Relaxed structures from a DFT study of Y on Hf's site next to Y on Hf's site in HfSiO4 (I41/amd)

They can include metastable forms and reference structures, such as a clean host or a free molecule. Learned potentials proposed many of the starting structures, and made any amorphous part.

A periodic cell (Hf28O120Si30Y2, net moment 2 μB), relaxed in HSE06:
180
Lattice="9.8859 3.2953 8.9375 3.2953 -9.8859 -8.9375 -3.2953 9.8859 -8.9375" pbc="T T T"
O 0 1.207 -15.969
O 1.212 -3.29 -14.466
O 1.21 -0.009 -13.82
Hf 3.287 0.022 -13.408
Si 0.02 3.289 -13.409
O 3.264 -2.071 -13.003
O 3.306 2.096 -12.995
O 0.04 2.076 -12.333
O 0.038 4.507 -12.342
Si 3.112 -3.304 -12.002
Si 3.321 3.31 -11.919
O 2.08 0.012 -11.504
O 4.498 0.04 -11.526
O -2.088 6.583 -11.495
O 4.441 -3.303 -10.973
O 1.952 -3.299 -10.926
O 2.115 3.313 -10.843
O 4.531 3.316 -10.847
Si 3.307 -6.643 -10.434
Si 3.3 0.052 -10.433
Hf 0.063 3.288 -10.429
Hf 6.6 3.313 -10.432
O 6.52 -1.15 -9.999
O 0.02 1.21 -10.009
O 6.592 1.26 -10.005
O 0.009 5.369 -10.017
O 3.294 -7.851 -9.36
O 3.365 -5.441 -9.366
O 3.351 -1.144 -9.359
O 3.295 1.264 -9.364
O 3.308 5.388 -9.346
Y 3.143 -3.293 -8.892
Si 0.002 -0.006 -8.94
Si 6.578 0.052 -8.931
Hf 3.321 3.312 -8.93
Hf 9.877 3.278 -8.933
Si -0.002 6.581 -8.948
O 1.249 3.294 -8.515
O 5.388 3.314 -8.52
O 7.808 3.31 -8.519
O 5.444 -3.288 -8.393
O 1.217 -0.019 -7.868
O 7.801 0.014 -7.866
O -1.21 6.584 -7.863
O 1.211 6.585 -7.876
O 5.388 -6.631 -7.839
O 5.383 0.048 -7.834
Hf 3.303 6.599 -7.451
Hf 3.308 -6.598 -7.443
Si 6.773 -3.286 -7.363
Hf 3.298 0.007 -7.444
Si 0.038 3.285 -7.444
Si 6.598 3.313 -7.447
O 3.308 2.087 -7.038
O 9.879 2.075 -7.028
O 3.308 4.514 -7.027
O 3.298 -4.547 -6.944
O 3.287 -2.041 -6.94
O 6.621 -4.52 -6.362
O 6.631 -2.058 -6.354
O 0.012 2.071 -6.373
O 6.607 2.102 -6.369
O 0.017 4.499 -6.376
O 6.59 4.522 -6.373
O -0.012 8.662 -6.372
Hf 6.598 -6.613 -5.957
Hf 6.583 0.038 -5.953
Si 3.305 3.294 -5.958
Si 9.882 3.292 -5.957
Hf 0.002 6.582 -6.004
Hf 6.6 6.597 -5.962
Si 3.301 -3.295 -5.924
O 8.664 0 -5.561
O 2.066 6.585 -5.569
O 4.511 6.597 -5.57
O 4.529 -6.61 -5.543
O 2.072 0.02 -5.542
O 4.508 0.019 -5.532
O 8.687 6.568 -5.54
O 2.079 -3.302 -4.857
O 4.524 -3.289 -4.858
O 8.673 -3.3 -4.899
O 2.082 3.276 -4.896
O 4.518 3.275 -4.886
O 8.67 3.303 -4.881
O 2.061 9.905 -4.885
Si 3.286 0.001 -4.469
Si 9.862 0.002 -4.474
Hf 0.008 3.257 -4.474
Hf 6.591 3.31 -4.467
Si 3.289 6.59 -4.503
Hf 6.588 -3.287 -4.424
O 6.602 -5.367 -4.056
O 6.573 -1.204 -4.052
O -0.016 1.193 -4.058
O 6.578 1.224 -4.054
O -0.041 5.353 -4.073
O 6.635 5.382 -4.066
O 6.646 7.801 -4.066
O 3.303 5.336 -3.487
O 3.292 7.842 -3.484
O 9.893 -5.37 -3.4
O 3.282 -1.219 -3.401
O 9.832 -1.218 -3.409
O 3.282 1.209 -3.39
O 9.833 1.218 -3.406
Hf 3.287 -3.303 -2.977
Hf 9.893 -3.291 -2.98
Si 6.553 0.01 -2.983
Hf 3.292 3.288 -2.984
Hf 9.881 3.295 -2.981
Si 6.708 6.591 -2.992
Hf 3.282 9.893 -2.984
O 5.38 -3.29 -2.552
O 7.8 -3.289 -2.564
O 11.97 -3.31 -2.561
O 1.208 3.248 -2.594
O 5.373 3.314 -2.559
O 7.799 3.304 -2.565
O 5.369 9.862 -2.559
O 1.203 -0.018 -1.908
O 5.341 0.001 -1.912
O 7.754 0.007 -1.903
O 5.554 6.592 -1.883
O 7.924 6.587 -1.929
Si 6.593 -3.286 -1.48
Hf 3.269 -0.017 -1.498
Hf 9.795 0.003 -1.485
Si 6.589 3.302 -1.488
Y 3.447 6.588 -1.536
Si 6.585 9.874 -1.486
O 9.898 -4.497 -1.077
O 3.282 -2.093 -1.081
O 9.863 -2.079 -1.088
O 3.295 2.031 -1.063
O 9.858 2.084 -1.085
O 3.24 4.439 -1.068
O 6.581 -2.074 -0.41
O 6.57 2.085 -0.418
O 6.618 4.506 -0.404
O 6.613 8.67 -0.402
O 6.579 11.088 -0.413
Si 9.891 -3.284 -0.004
Hf 6.527 0.008 0.001
Si 3.29 3.243 0.006
Hf 6.681 6.588 -0.005
O 2.059 -0.021 0.42
O 4.475 -0.018 0.416
O 8.552 0.003 0.439
O 10.922 -0.002 0.393
O 8.722 6.583 0.413
O 4.638 6.594 0.499
O 8.679 -3.287 1.067
O 11.107 -3.272 1.069
O 4.51 3.283 1.076
O 8.677 3.286 1.076
Si 3.269 -0.015 1.492
Si 9.768 -0.001 1.503
Hf 6.595 3.295 1.491
Hf 6.584 9.881 1.49
O 6.552 -1.212 1.915
O 6.55 1.219 1.906
O 6.643 5.372 1.916
O 6.644 7.809 1.919
O 9.83 -1.211 2.576
O 3.284 1.2 2.568
O 9.841 1.209 2.576
Si 6.57 0.006 2.982
Hf 9.885 3.28 2.977
Si 6.614 6.589 2.984
O 5.381 3.305 3.393
O 7.806 3.287 3.391
O 7.789 0.023 4.051
O 7.813 6.59 4.071
Hf 9.876 -0.006 4.472
Si 6.594 3.299 4.467
O 9.887 2.068 4.883
O 6.59 2.088 5.542
Si 9.878 3.277 5.957
O 8.668 3.28 7.029

A periodic cell (Hf28O120Si30Y2, charge -1, net moment 1 μB), relaxed in HSE06:
180
Lattice="9.8859 3.2953 8.9375 3.2953 -9.8859 -8.9375 -3.2953 9.8859 -8.9375" pbc="T T T"
O 0.002 1.205 -15.97
O 1.199 -3.293 -14.479
O 1.209 -0.01 -13.82
Hf 3.291 -0.016 -13.403
Si 0.016 3.289 -13.408
O 3.274 -2.087 -13.024
O 3.305 2.085 -12.99
O 0.03 2.077 -12.331
O 0.03 4.507 -12.34
Si 3.244 -3.302 -11.939
Si 3.313 3.301 -11.917
O 2.08 0.011 -11.504
O 4.499 0.029 -11.516
O -2.086 6.584 -11.498
O 1.955 -3.298 -10.967
O 4.442 -3.301 -10.892
O 2.104 3.314 -10.844
O 4.526 3.322 -10.847
Si 3.302 -6.648 -10.426
Si 3.297 0.054 -10.427
Hf 0.044 3.29 -10.429
Hf 6.598 3.312 -10.433
O 6.547 -1.138 -10.002
O 0.014 1.213 -10.009
O 6.59 1.269 -9.998
O 0.004 5.37 -10.015
O 3.299 -7.877 -9.374
O 3.301 1.285 -9.377
O 3.315 -5.487 -9.321
O 3.306 -1.106 -9.319
O 3.303 5.389 -9.346
Y 3.188 -3.295 -8.965
Si 6.584 0.056 -8.93
Hf 3.313 3.314 -8.928
Si -0.003 6.58 -8.939
O 1.235 3.296 -8.518
O 5.385 3.319 -8.518
O 7.808 3.31 -8.519
O 5.428 -3.296 -8.328
O 1.206 0.005 -7.858
O 7.804 0.02 -7.861
O -1.214 6.585 -7.862
O 1.212 6.584 -7.873
O 5.39 -6.633 -7.838
O 5.386 0.042 -7.833
Hf 3.302 -6.595 -7.45
Hf 3.293 0.001 -7.449
Si 0.021 3.288 -7.447
Si 6.596 3.313 -7.447
Hf 3.295 6.599 -7.448
Si 6.78 -3.289 -7.348
O 3.303 2.087 -7.041
O 9.877 2.074 -7.026
O 3.304 4.512 -7.025
O 3.309 -4.55 -6.948
O 3.29 -2.036 -6.943
O 6.635 -4.527 -6.35
O 0.001 2.077 -6.372
O 6.606 2.102 -6.37
O 0.009 4.501 -6.38
O 6.588 4.521 -6.371
O -0.008 8.659 -6.375
O 6.65 -2.06 -6.337
Hf 6.596 -6.626 -5.95
Hf 0.001 -0.004 -5.957
Hf 6.586 0.037 -5.951
Si 3.302 3.291 -5.958
Si 9.882 3.292 -5.957
Hf -0.003 6.582 -5.96
Hf 6.598 6.599 -5.964
Si 3.306 -3.293 -5.938
O 8.661 0.002 -5.557
O 2.081 6.587 -5.575
O 4.519 6.596 -5.582
O 4.528 -6.613 -5.536
O 2.074 0.022 -5.537
O 4.513 0.02 -5.528
O 8.682 6.571 -5.538
O 2.086 -3.302 -4.862
O 4.527 -3.29 -4.862
O 8.674 -3.308 -4.894
O 2.082 3.272 -4.894
O 4.52 3.265 -4.891
O 8.669 3.308 -4.883
O 2.068 9.906 -4.884
Si 3.29 0.003 -4.468
Si 9.865 0.002 -4.472
Hf 0.008 3.293 -4.469
Hf 6.589 3.311 -4.467
Si 3.303 6.59 -4.506
Hf 6.59 -3.29 -4.419
O 6.597 -5.374 -4.051
O -0.013 1.202 -4.055
O 6.588 1.223 -4.053
O -0.022 5.369 -4.088
O 6.619 5.383 -4.065
O 6.63 7.804 -4.066
O 6.579 -1.206 -4.043
O 3.323 5.327 -3.506
O 3.319 7.85 -3.503
O 9.894 -5.372 -3.4
O 3.289 -1.219 -3.401
O 9.825 -1.223 -3.415
O 3.286 1.208 -3.386
O 9.827 1.223 -3.412
Hf 3.288 -3.303 -2.979
Hf 9.897 -3.288 -2.981
Si 6.569 0.01 -2.978
Hf 3.29 3.297 -2.979
Hf 9.885 3.293 -2.981
Si 6.667 6.593 -2.987
Hf 3.284 9.879 -2.98
O 5.379 -3.293 -2.551
O 7.801 -3.294 -2.561
O 11.971 -3.309 -2.563
O 1.208 3.256 -2.581
O 5.377 3.3 -2.565
O 7.8 3.308 -2.565
O 5.374 9.876 -2.566
O 1.208 -0.029 -1.911
O 5.352 0.002 -1.911
O 7.771 0.009 -1.899
O 5.508 6.592 -1.884
O 7.896 6.589 -1.932
Si 6.592 -3.287 -1.478
Hf 3.277 -0.02 -1.497
Hf 9.843 0.004 -1.495
Si 6.588 3.3 -1.49
Y 3.322 6.583 -1.548
Si 6.586 9.876 -1.489
O 9.898 -4.499 -1.079
O 3.286 -2.097 -1.08
O 9.869 -2.082 -1.088
O 3.294 2.018 -1.055
O 9.863 2.09 -1.084
O 3.269 4.42 -1.072
O 6.581 -2.073 -0.412
O 6.574 2.085 -0.419
O 6.61 4.504 -0.407
O 6.609 8.671 -0.407
O 6.581 11.086 -0.414
Si 9.889 -3.286 -0.005
Hf 6.547 0.008 0
Si 3.295 3.234 0.008
Si 9.884 3.294 0
Hf 6.648 6.588 -0.021
Hf 6.585 13.159 0.004
O 2.065 -0.028 0.42
O 4.485 -0.021 0.416
O 8.568 0.006 0.444
O 10.947 0 0.384
O 8.704 6.583 0.409
O 4.62 6.595 0.493
O 8.673 -3.286 1.061
O 11.096 -3.292 1.078
O 4.511 3.271 1.083
O 8.671 3.287 1.074
Si 3.277 -0.019 1.491
Si 9.794 0.004 1.494
Hf 6.593 3.295 1.492
Hf 6.588 9.879 1.494
O 6.56 -1.209 1.913
O 6.554 1.221 1.905
O 6.631 5.369 1.916
O 6.629 7.806 1.916
O 9.848 -1.207 2.57
O 3.287 1.193 2.568
O 9.858 1.214 2.571
Si 6.575 0.008 2.982
Si 6.61 6.587 2.982
O 5.38 3.3 3.397
O 7.805 3.287 3.393
O 7.799 0.033 4.043
O 7.81 6.592 4.068
Hf 9.88 -0.002 4.466
Si 6.595 3.294 4.47
O 9.89 2.074 4.879
O 6.589 2.085 5.545
Si 9.881 3.284 5.955
O 8.669 3.276 7.027

A periodic cell (Hf28O120Si30Y2, charge -2), relaxed in HSE06:
180
Lattice="9.8859 3.2953 8.9375 3.2953 -9.8859 -8.9375 -3.2953 9.8859 -8.9375" pbc="T T T"
O 0.003 1.208 -15.973
O 1.197 -3.287 -14.482
O 1.209 -0.005 -13.824
Hf 3.294 -0.004 -13.411
Si 0.01 3.286 -13.407
O 3.26 -2.08 -13.037
O 3.302 2.09 -12.99
O 0.029 2.075 -12.329
O 0.023 4.504 -12.338
Si 3.235 -3.297 -11.952
Hf 0.001 -0.002 -11.919
Si 3.307 3.303 -11.915
O 2.08 0.019 -11.51
O 4.498 0.031 -11.519
O -2.08 6.582 -11.49
O 1.962 -3.293 -10.969
O 4.448 -3.3 -10.937
O 2.096 3.314 -10.842
O 4.521 3.326 -10.846
Si 3.298 -6.649 -10.428
Si 3.294 0.058 -10.431
Hf 0.027 3.29 -10.427
Hf 6.595 3.315 -10.433
O 6.593 -1.098 -10.043
O 0.012 1.213 -10.008
O 6.585 1.292 -9.984
O 0.004 5.37 -10.012
O 3.301 -7.883 -9.381
O 3.302 1.291 -9.384
O 3.293 -5.493 -9.321
O 3.286 -1.098 -9.323
O 3.3 5.39 -9.347
Y 3.302 -3.296 -8.949
Si 0 -0.001 -8.936
Si 6.588 0.058 -8.936
Hf 3.307 3.314 -8.929
Si -0.003 6.582 -8.94
O 1.1 -3.295 -8.551
O 1.227 3.295 -8.518
O 5.38 3.328 -8.515
O 7.807 3.314 -8.516
O 5.437 -3.291 -8.428
O 1.204 0.014 -7.854
O 7.803 0.017 -7.86
O -1.215 6.591 -7.864
O 1.212 6.587 -7.873
O 5.388 -6.622 -7.845
O 5.385 0.036 -7.845
Hf 3.296 -0.011 -7.451
Si 0.007 3.288 -7.451
Hf 3.3 -6.58 -7.449
Si 6.651 -3.294 -7.412
Si 6.594 3.307 -7.445
Hf 3.295 6.598 -7.445
O 3.3 2.085 -7.044
O 9.875 2.076 -7.026
O 3.298 4.512 -7.026
O 3.272 -4.561 -6.925
O 3.27 -2.028 -6.924
O -0.007 2.078 -6.373
O 6.604 2.092 -6.374
O 0.004 4.504 -6.387
O 6.585 4.514 -6.368
O -0.003 8.667 -6.381
O 6.626 -4.51 -6.327
O 6.628 -2.078 -6.325
Hf 6.592 -6.587 -5.954
Hf 0.003 -0.004 -5.957
Hf 6.585 0 -5.956
Si 3.299 3.288 -5.96
Si 9.882 3.297 -5.959
Hf -0.004 6.587 -5.964
Hf 6.593 6.594 -5.958
Si 3.292 -3.295 -5.935
O 8.663 -0.002 -5.555
O 2.079 6.589 -5.571
O 4.512 6.594 -5.579
O 4.521 -6.613 -5.535
O 2.072 0.032 -5.531
O 4.513 0.024 -5.528
O 8.672 6.557 -5.528
O 4.511 -3.294 -4.856
O 8.688 -3.304 -4.882
O 2.077 3.271 -4.899
O 4.518 3.263 -4.896
O 8.669 3.309 -4.885
O 2.069 9.908 -4.892
O 2.078 -3.299 -4.848
Hf 6.595 -3.292 -4.463
Si 3.292 0.007 -4.467
Si 9.867 0.003 -4.471
Hf 0.005 3.295 -4.471
Hf 6.587 3.299 -4.47
Si 3.298 6.591 -4.492
O -0.014 1.203 -4.053
O 6.597 1.217 -4.054
O -0.038 5.373 -4.102
O 6.604 5.378 -4.06
O 6.616 7.8 -4.061
O 6.594 -5.372 -4.046
O 6.586 -1.209 -4.04
O 3.32 5.324 -3.503
O 3.318 7.857 -3.502
O 9.897 -5.372 -3.401
O 3.292 -1.216 -3.401
O 9.835 -1.219 -3.412
O 3.29 1.21 -3.383
O 9.831 1.227 -3.413
Hf 3.295 -3.303 -2.982
Hf 9.892 -3.286 -2.985
Si 6.583 0.007 -2.976
Hf 3.294 3.306 -2.976
Si 6.647 6.588 -2.98
Hf 3.29 9.875 -2.978
O 5.378 -3.292 -2.554
O 7.805 -3.296 -2.563
O 11.969 -3.313 -2.567
O 1.205 3.26 -2.583
O 5.386 3.281 -2.573
O 7.805 3.307 -2.564
O 5.385 9.895 -2.574
O 1.21 -0.033 -1.912
O 5.364 0 -1.909
O 7.785 0.009 -1.895
O 5.49 6.59 -1.876
O 7.885 6.586 -1.937
Si 6.593 -3.287 -1.487
Hf 3.284 -0.019 -1.498
Hf 9.872 0.003 -1.481
Si 6.591 3.296 -1.491
Y 3.288 6.591 -1.478
Si 6.588 9.878 -1.488
O 9.896 -4.498 -1.078
O 3.291 -2.095 -1.08
O 9.872 -2.083 -1.084
O 9.869 2.092 -1.082
O 3.304 4.393 -1.104
O 3.289 2.004 -1.043
O 6.586 -2.075 -0.415
O 6.579 2.082 -0.419
O 6.608 4.498 -0.407
O 6.604 8.674 -0.406
O 6.58 11.089 -0.412
Si 9.888 -3.287 -0.002
Hf 6.563 0.005 -0.001
Si 3.296 3.237 0.004
Hf 6.604 6.587 -0.008
Hf 6.586 13.161 0.006
O 2.069 -0.031 0.419
O 4.494 -0.019 0.415
O 8.591 0.005 0.447
O 8.691 6.582 0.406
O 4.628 6.588 0.542
O 8.67 -3.287 1.063
O 11.091 -3.304 1.084
O 4.511 3.276 1.083
O 8.671 3.283 1.074
Si 3.284 -0.007 1.488
Si 9.829 0.002 1.49
Hf 6.59 3.298 1.492
Hf 6.584 9.876 1.495
O 6.567 -1.209 1.911
O 6.562 1.22 1.902
O 6.645 5.363 1.924
O 6.641 7.81 1.923
O 9.86 -1.21 2.572
O 3.288 1.205 2.564
O 9.872 1.213 2.571
Si 6.58 0.009 2.98
Si 6.609 6.587 2.981
O 5.382 3.3 3.397
O 7.807 3.281 3.395
O 7.804 0.034 4.039
O 7.813 6.592 4.066
Hf 9.883 -0.004 4.469
Si 6.595 3.294 4.47
O 9.892 2.076 4.878
O 6.588 2.087 5.546
Si 9.882 3.284 5.956
O 8.669 3.276 7.027

A periodic cell (Hf28O120Si30Y2, net moment 2 μB), relaxed in DD-r2SCAN (26.9% exact exchange):
180
Lattice="9.8282 3.2761 8.9057 3.2761 -9.8282 -8.9057 -3.2761 9.8282 -8.9057" pbc="T T T"
O 0 1.201 -15.908
O 1.206 -3.272 -14.409
O 1.203 -0.01 -13.774
Hf 3.267 0.021 -13.36
Si 0.021 3.269 -13.361
O 3.244 -2.056 -12.953
O 3.287 2.081 -12.944
O 0.042 2.062 -12.292
O 0.04 4.483 -12.302
Si 3.079 -3.284 -11.968
Si 3.303 3.29 -11.877
O 2.066 0.009 -11.457
O 4.472 0.038 -11.481
O -2.075 6.544 -11.449
O 1.937 -3.28 -10.888
O 4.418 -3.283 -10.937
O 2.104 3.293 -10.807
O 4.507 3.296 -10.812
Si 3.289 -6.603 -10.395
Si 3.281 0.049 -10.395
Hf 0.067 3.268 -10.39
Hf 6.561 3.293 -10.394
O 6.475 -1.146 -9.959
O 0.02 1.204 -9.968
O 6.553 1.254 -9.965
O 0.01 5.336 -9.977
O 3.274 -7.806 -9.33
O 3.353 -5.406 -9.336
O 3.338 -1.142 -9.33
O 3.276 1.256 -9.334
O 3.289 5.355 -9.316
Y 3.111 -3.275 -8.854
Si 6.539 0.05 -8.9
Hf 3.304 3.292 -8.898
Hf 9.818 3.258 -8.901
Si -0.003 6.543 -8.915
O 1.246 3.275 -8.48
O 5.355 3.294 -8.485
O 7.764 3.291 -8.485
O 5.409 -3.269 -8.358
O 1.205 6.547 -7.851
O 5.355 -6.591 -7.814
O 1.211 -0.021 -7.844
O 5.349 0.045 -7.809
O 7.757 0.011 -7.844
O -1.205 6.546 -7.838
Hf 3.288 -6.559 -7.417
Hf 3.278 0.007 -7.417
Si 0.04 3.266 -7.416
Si 6.56 3.293 -7.42
Hf 3.283 6.56 -7.424
Si 6.748 -3.268 -7.327
O 3.29 2.073 -7.009
O 9.82 2.06 -6.998
O 3.289 4.489 -6.997
O 3.277 -4.523 -6.913
O 3.267 -2.027 -6.91
O 0.013 2.057 -6.354
O 6.569 2.088 -6.351
O 0.018 4.474 -6.356
O 6.551 4.497 -6.354
O -0.013 8.611 -6.353
O 6.583 -4.496 -6.342
O 6.591 -2.043 -6.336
Hf 0.001 6.544 -5.982
Hf 6.56 -6.573 -5.935
Si 3.28 -3.276 -5.901
Hf 6.542 0.037 -5.932
Si 3.286 3.275 -5.937
Si 9.823 3.273 -5.935
Hf 6.562 6.558 -5.941
O 4.504 -6.572 -5.519
O 2.057 0.021 -5.517
O 4.482 0.019 -5.507
O 8.61 0 -5.538
O 2.052 6.546 -5.545
O 8.634 6.528 -5.515
O 4.487 6.558 -5.547
O 8.622 -3.281 -4.886
O 2.069 3.257 -4.882
O 4.494 3.254 -4.872
O 8.618 3.284 -4.867
O 2.047 9.848 -4.87
O 2.064 -3.282 -4.842
O 4.499 -3.27 -4.844
Si 3.265 0.001 -4.453
Si 9.802 0.001 -4.458
Hf 0.009 3.239 -4.457
Hf 6.553 3.29 -4.451
Si 3.271 6.552 -4.488
Hf 6.55 -3.268 -4.407
O -0.04 5.319 -4.053
O 6.564 -5.335 -4.036
O 6.534 -1.198 -4.033
O -0.018 1.188 -4.038
O 6.538 1.219 -4.036
O 6.599 5.348 -4.047
O 6.61 7.757 -4.047
O 3.284 5.303 -3.479
O 3.274 7.798 -3.476
O 9.835 -5.337 -3.391
O 3.262 -1.213 -3.392
O 9.773 -1.212 -3.4
O 3.261 1.203 -3.381
O 9.774 1.212 -3.397
Hf 3.268 -3.284 -2.965
Hf 9.835 -3.272 -2.969
Si 6.511 0.01 -2.973
Hf 3.273 3.269 -2.972
Hf 9.823 3.276 -2.969
Si 6.677 6.552 -2.983
Hf 3.263 9.835 -2.972
O 7.757 -3.27 -2.551
O 1.202 3.23 -2.581
O 7.755 3.285 -2.552
O 5.346 -3.271 -2.538
O 11.898 -3.287 -2.545
O 5.34 3.297 -2.545
O 5.336 9.803 -2.545
O 1.196 -0.018 -1.904
O 5.305 0.001 -1.909
O 7.706 0.007 -1.899
O 7.885 6.548 -1.926
O 5.531 6.554 -1.879
Si 6.554 -3.267 -1.474
Hf 3.247 -0.017 -1.492
Hf 9.731 0.003 -1.479
Si 6.55 3.283 -1.482
Y 3.441 6.551 -1.535
Si 6.547 9.816 -1.48
O 9.84 -4.472 -1.069
O 3.262 -2.079 -1.073
O 9.804 -2.065 -1.079
O 3.276 2.02 -1.056
O 9.798 2.07 -1.077
O 3.213 4.418 -1.059
O 6.541 -2.06 -0.412
O 6.531 2.072 -0.421
O 6.581 4.482 -0.406
O 6.576 8.617 -0.404
O 6.539 11.024 -0.415
Si 9.833 -3.264 -0.004
Hf 6.484 0.008 0.001
Si 3.27 3.226 0.006
Si 9.829 3.269 -0.002
Hf 6.648 6.549 -0.004
O 2.044 -0.02 0.423
O 4.447 -0.017 0.418
O 8.494 0.004 0.442
O 10.849 -0.002 0.396
O 8.673 6.545 0.416
O 4.614 6.556 0.498
O 8.626 -3.268 1.06
O 11.044 -3.251 1.062
O 4.485 3.267 1.068
O 8.624 3.267 1.068
Si 3.248 -0.014 1.487
Si 9.703 0 1.5
Hf 6.556 3.276 1.486
Hf 6.544 9.823 1.485
O 6.512 -1.207 1.912
O 6.509 1.214 1.903
O 6.606 5.34 1.914
O 6.606 7.764 1.917
O 9.769 -1.206 2.564
O 3.264 1.195 2.555
O 9.78 1.204 2.564
Si 6.53 0.007 2.972
Hf 9.827 3.262 2.967
Si 6.578 6.551 2.975
O 5.348 3.286 3.385
O 7.762 3.268 3.384
O 7.745 0.024 4.032
O 7.77 6.552 4.055
Hf 9.817 -0.006 4.458
Si 6.556 3.279 4.452
O 9.829 2.055 4.871
O 6.551 2.075 5.519
Si 9.82 3.259 5.936
O 8.615 3.261 7.001

A periodic cell (Hf28O120Si30Y2, charge -1, net moment 1 μB), relaxed in DD-r2SCAN (26.9% exact exchange):
180
Lattice="9.8282 3.2761 8.9057 3.2761 -9.8282 -8.9057 -3.2761 9.8282 -8.9057" pbc="T T T"
O 0.003 1.2 -15.91
O 1.193 -3.274 -14.423
O 1.203 -0.01 -13.775
Hf 3.272 -0.015 -13.355
Si 0.016 3.269 -13.361
O 3.256 -2.073 -12.973
O 3.286 2.071 -12.94
O 0.031 2.064 -12.291
O 0.03 4.483 -12.3
Si 3.225 -3.283 -11.897
Si 3.295 3.281 -11.874
O 2.067 0.01 -11.459
O 4.474 0.031 -11.472
O -2.072 6.546 -11.453
O 1.941 -3.279 -10.934
O 4.416 -3.282 -10.856
O 2.091 3.295 -10.808
O 4.502 3.303 -10.812
Si 3.284 -6.609 -10.39
Si 3.278 0.053 -10.39
Hf 0.046 3.271 -10.391
Hf 6.559 3.295 -10.396
O 6.51 -1.129 -9.965
O 0.014 1.208 -9.969
O 6.551 1.266 -9.958
O 0.005 5.337 -9.976
O 3.28 -7.832 -9.345
O 3.299 -5.453 -9.292
O 3.29 -1.1 -9.29
O 3.281 1.279 -9.348
O 3.283 5.356 -9.317
Y 3.159 -3.277 -8.934
Si 6.546 0.057 -8.899
Hf 3.294 3.295 -8.896
Si -0.004 6.542 -8.907
O 1.231 3.278 -8.483
O 5.352 3.302 -8.485
O 7.764 3.293 -8.485
O 5.396 -3.273 -8.294
O 5.358 -6.591 -7.813
O 1.201 0.004 -7.835
O 5.354 0.04 -7.81
O 7.76 0.021 -7.838
O -1.209 6.547 -7.838
O 1.206 6.547 -7.849
Hf 3.282 -6.555 -7.422
Hf 3.274 0.001 -7.423
Si 0.022 3.269 -7.421
Si 6.558 3.295 -7.421
Hf 3.276 6.561 -7.422
Si 6.757 -3.274 -7.313
O 3.285 2.074 -7.012
O 9.819 2.061 -6.998
O 3.285 4.488 -6.996
O 3.282 -4.526 -6.919
O 3.276 -2.024 -6.917
O 0.001 2.063 -6.354
O 6.568 2.088 -6.353
O 0.009 4.477 -6.362
O 6.549 4.496 -6.353
O -0.009 8.608 -6.357
O 6.601 -4.504 -6.328
O 6.608 -2.046 -6.322
Hf 6.558 -6.586 -5.928
Si 3.285 -3.276 -5.918
Hf 0.001 -0.003 -5.936
Hf 6.547 0.037 -5.93
Si 3.284 3.272 -5.937
Si 9.824 3.274 -5.936
Hf -0.003 6.544 -5.939
Hf 6.56 6.561 -5.944
O 2.067 6.548 -5.552
O 4.494 6.558 -5.561
O 4.503 -6.574 -5.513
O 2.06 0.023 -5.514
O 4.488 0.022 -5.505
O 8.608 0.001 -5.534
O 8.629 6.529 -5.513
O 4.501 -3.273 -4.85
O 8.623 -3.286 -4.882
O 4.495 3.245 -4.878
O 2.069 3.253 -4.881
O 8.617 3.289 -4.87
O 2.053 9.85 -4.871
O 2.071 -3.28 -4.848
Si 3.27 0.004 -4.452
Si 9.807 0.002 -4.457
Hf 0.009 3.274 -4.453
Hf 6.551 3.292 -4.451
Si 3.284 6.552 -4.493
Hf 6.551 -3.273 -4.404
O -0.021 5.337 -4.07
O 6.558 -5.341 -4.032
O 6.54 -1.201 -4.027
O -0.014 1.198 -4.037
O 6.549 1.217 -4.036
O 6.581 5.35 -4.047
O 6.593 7.761 -4.049
O 3.305 5.295 -3.5
O 3.301 7.808 -3.498
O 9.837 -5.337 -3.393
O 3.27 -1.213 -3.393
O 9.765 -1.216 -3.406
O 3.266 1.204 -3.378
O 9.767 1.218 -3.404
Hf 3.269 -3.283 -2.97
Hf 9.839 -3.268 -2.971
Si 6.529 0.01 -2.969
Hf 3.271 3.278 -2.967
Hf 9.827 3.275 -2.97
Si 6.631 6.556 -2.978
Hf 3.265 9.825 -2.969
O 1.203 3.235 -2.57
O 5.343 3.282 -2.552
O 7.756 3.289 -2.553
O 5.342 9.821 -2.554
O 5.346 -3.273 -2.539
O 7.757 -3.274 -2.549
O 11.899 -3.288 -2.549
O 1.202 -0.028 -1.908
O 5.318 0.002 -1.909
O 7.725 0.009 -1.897
O 5.479 6.555 -1.882
O 7.853 6.551 -1.93
Si 6.554 -3.267 -1.474
Hf 3.256 -0.02 -1.492
Hf 9.781 0.005 -1.491
Si 6.55 3.281 -1.485
Y 3.308 6.55 -1.549
Si 6.547 9.819 -1.485
O 9.84 -4.472 -1.072
O 3.266 -2.083 -1.073
O 9.81 -2.067 -1.081
O 9.804 2.077 -1.077
O 3.243 4.4 -1.062
O 3.275 2.007 -1.048
O 6.542 -2.058 -0.416
O 6.534 2.072 -0.422
O 6.573 4.479 -0.409
O 6.571 8.619 -0.41
O 6.542 11.024 -0.416
Si 9.831 -3.265 -0.005
Hf 6.505 0.008 -0.001
Si 3.275 3.218 0.008
Si 9.827 3.274 -0.001
Hf 6.613 6.55 -0.022
Hf 6.546 13.082 0.004
O 2.051 -0.028 0.422
O 4.458 -0.02 0.417
O 8.512 0.007 0.446
O 10.877 0.001 0.384
O 8.654 6.545 0.41
O 4.596 6.552 0.491
O 8.62 -3.266 1.052
O 11.032 -3.272 1.07
O 4.487 3.254 1.074
O 8.619 3.268 1.066
Si 3.257 -0.018 1.485
Si 9.732 0.005 1.489
Hf 6.554 3.276 1.486
Hf 6.55 9.822 1.488
O 6.52 -1.203 1.91
O 6.513 1.216 1.901
O 6.594 5.337 1.913
O 6.589 7.761 1.912
O 9.788 -1.201 2.557
O 3.268 1.189 2.554
O 9.799 1.21 2.557
Si 6.536 0.009 2.971
Si 6.574 6.549 2.972
O 5.347 3.281 3.389
O 7.761 3.267 3.384
O 7.755 0.035 4.024
O 7.767 6.556 4.05
Hf 9.823 -0.001 4.45
Si 6.556 3.276 4.453
O 9.832 2.061 4.865
O 6.551 2.073 5.521
Si 9.823 3.265 5.933
O 8.616 3.257 6.997
